With RPBE at r2SCAN's lattice, we obtain for a fluorine–hydrogen defect pair (F_{O}–H_{i}) in wurtzite beryllia (#186) (defect charge -2, Cs point symmetry) a mean bond length d_H–Be from the defect H to its 2 nearest Be atoms (104-atom host supercell, 1×1×1 k-mesh) of 1.409 Å and a shortest F–Be bond length at the defect (104-site supercell, single k-point) of 1.474 Å.